Simulation summary

1. an isolated pair of neutral Os and Bi atoms, lowest electronic state found, relative to the separate atoms: scalar-relativistic ωB97M-V (remark: not checked against measurements; lacks spin-orbit coupling, which matters here) V(r = 2 Å) 1.992 eV, V(r = 2.2 Å) -0.853 eV, V(r = 2.4 Å) -1.656 eV
2. amorphous-phase In₂O₃, In atom (bonded to 5 O; 3.79 Å from the defect) at interstitial H (charge -1; as a hydroxyl; nearest metals In at 2.6 Å, In at 2.7 Å, In at 3.0 Å, In at 3.1 Å and In at 3.2 Å): LAK on r2SCAN geometries (remark: such values missed their lab check, which had only other elements; a learned potential made the glass; it may ionize in a larger cell; metals trap two of the electrons, and in HSE06 such forms are almost never as stable as charge +1; includes a lasting rearrangement of the glass) ¹¹⁵In C_Q 199 MHz
3. SiI₄ adsorbed on NiSi(111) exposing both Ni and Si atoms: detailed balance with unit sticking on optB88-vdW//rev-vdW-DF2 (remark: the same calculation in rev-vdW-DF2 missed its lab check on binding energies; some starts fell apart, so it may be short-lived) log10 k_des (s⁻¹) at 200 °C 8.0, log10 k_des (s⁻¹) at 300 °C 9.5, log10 k_des (s⁻¹) at 400 °C 10.5
4. wurtzite gallium mononitride [P6₃mc, no. 186], Ga-site Hg, net spin 2 μB at charge +1 and 1 μB at charge 0: HSE06 charge-state transition level (0/+) referenced to the VBM 0.21 eV, charge-state transition level (0/+) under the CBM 3.00 eV
5. vitreous HfAl₂O₅, reaction Al-O + NH3 → Al-NH2 + H-O of one molecule with one Al-O bond, at one 1.85 Å bond picked as typical, with the attacked Al bonded to 5 O, and the leaving O to 3 Al at angles of 100° and 131° to the bond: transition-state theory on r2SCAN+rVV10 (remark: not checked against measurements; a learned potential made the glass; other bonds change too; may be several orders of magnitude too high; the search is unsure in glasses with a metal; includes the molecule's move from another atom, where it may react more easily; rough, as the saddle's unstable mode wasn't resolved; no tunnelling or back reaction) log10(k/s⁻¹) at 25 °C, with the molecule already next to the bond -17.6
6. gaseous Y(SMe)3⁻, doublet, anion of: tris(methanethiolato)yttrium: ωB97X-D3(BJ) Y–S distance (center to ligand) 2.580 Å, bond angle ∠(S–Y–S) 112 deg
7. Si₀.₅Ge₀.₅(100) with each Si–Ge dimer capped by OH at Si and H at Ge, alternating sides along the row, etch step (*Ge)(*GeH)(*Si)Si(OH) + H2O(g) → (*Ge)(*GeH)Si(OH)2 + *SiH (H2O breaking the Si-Si back bond), at the Si that starts bonded to O at 1.66, Si at 2.36, Ge at 2.40 and Ge at 2.47 Å, whose 2.36 Å bond breaks, 1.22 nm² cell: HSE06-D3(BJ)//r2SCAN+rVV10 (remark: not checked against measurements; one random arrangement of the alloy) initial-state adsorption energy Ead (negative for binding) -0.65 eV, relative energy of the product (separated reactants = 0) -0.45 eV
8. amorphous WO3 with 4.1 OH per nm² (a model of tungsten's native oxide) versus amorphous Si3N4 with 4.3 NH2 and 4.3 NH per nm², initial uptake of MoF6 with no inhibitor, precursor at 10 Pa: transition-state theory on HSE06-D3(BJ)//r2SCAN+rVV10 (no better than guessing on published processes) (remark: r2SCAN+rVV10 missed its lab check on sticking probabilities; first steps on ideal surfaces, not a film's selectivity; one patch of a glass that a learned potential made; the limits are for a further step that takes 1 s or no time; the slab has a lower form; this approach missed its lab check on selectivity; uptake on oxidised W may be too high) lower bound on log10 of the oxidized W:Si₃N₄ uptake-rate ratio at 250 °C -8.4, lower bound on log10 of the oxidized W:Si₃N₄ uptake-rate ratio at 400 °C -6.4, lower bound on log10 of the oxidized W:Si₃N₄ uptake-rate ratio at 550 °C -5.0, upper limit of log10 of the uptake rate on oxidised W over that on Si₃N₄ at 250 °C 0.6, upper limit of log10 of the uptake rate on oxidised W over that on Si₃N₄ at 400 °C 1.3, upper limit of log10 of the uptake rate on oxidised W over that on Si₃N₄ at 550 °C 1.5
9. splitting of Mo(CH₂CHCH₂)(CO)* into co-products Mo(CH₂CHCH₂)* and CO* on the (110) face of molybdenum: optB88-vdW//rev-vdW-DF2 (remark: this method puts whole depositions too far uphill) ΔE of reaction with adsorbates at infinite separation 0.59 eV
10. reaction Ru(tmm)* → Ru(CH2C(CH)CH2)* + H* on Ru/Si-terminated CsCl-type RuSi(110), tmm: trimethylenemethane: r2SCAN+rVV10//rev-vdW-DF2 (remark: this method puts whole depositions too far uphill) ΔE of reaction with adsorbates at infinite separation 0.31 eV
11. B₄C (tetraboron carbide) [Cm, no. 8], C-site Ge, on the 2a site with 6 B neighbours at a mean 1.74 Å: r2SCAN minimum Ge–B interatomic distance in charge state 0 1.84 Å, Ge off-site displacement, q = 0 0.20 Å
12. low-density a-InGaZnO₄ model with ρ = 5.24 g·cm⁻³, Ga atom (bonded to 4 O; 3.47 Å from the defect) at an O vacancy holding one H (charge +1; as H on metal; the missing O was bonded to 2 Ga and 1 Zn; nearest metals Ga at 1.9 Å, Zn at 2.7 Å, Ga at 3.1 Å, Zn at 3.2 Å and Ga at 3.3 Å): HSE06 on r2SCAN geometries (remark: such values missed their lab check; a learned potential made the glass; the sign means little, as η is near 1) ⁷¹Ga quadrupole coupling C_Q (eQV_zz/h) -21.4 MHz
13. reaction CH₃NH₂* → CH₃NH* + H* on NbSi₂(10-12): non-spin-polarized r2SCAN+rVV10//rev-vdW-DF2 in VASP (remark: the same calculation in rev-vdW-DF2 missed its lab check; these minima needn't be the lowest) activation barrier of the forward step, referenced to the local minimum just before the saddle point 0.951 eV, reverse Ea from the product-side minimum next to the TS 0.698 eV
14. anatase TiO2 with 2 W for Ti and 1 Ti vacancy in 8 formula units, lowest arrangement found, stress-free, space group P2, the ideal anatase cell's axes a ≤ b: LDA (remark: the same calculation in PBEsol on the r2SCAN+rVV10 structure missed its lab check) ion-clamped dielectric constant in the a direction 6.29, electronic dielectric constant ε∞ along b 6.29, c-axis electronic dielectric constant 5.65
15. gaseous Ir(CO)(N2)⁺, triplet, cation of: carbonyl(dinitrogen)iridium: ωB97M-V//ωB97X-D3(BJ) (remark: the singlet is spin-contaminated, so the true gap is probably about twice this) electronic energy difference (singlet minus triplet) 0.22 eV
16. Cl-terminated Si(100)-(2×1) (one Cl per dimer atom), Hf atom (in C11H13Hf; bonded to 11 C, and to Cl of the surface) of reacted HfCp2Me2 (split into C11H13ClHf (with Cl from the slab, with no bond to the surface) and CH3 (on Si)), coverage 0.85 per nm²: PBEsol ΔSCF on r2SCAN+rVV10 geometries (remark: its lab check passed, but had no case like this; its calibration, in a metal, may not carry over; other products may be lower; less sure for a transition metal in a compound) Hf 4f7/2 core-level binding energy (CLBE, from the surface's pre-adsorption vacuum level, aligned to one measured peak) 20.71 eV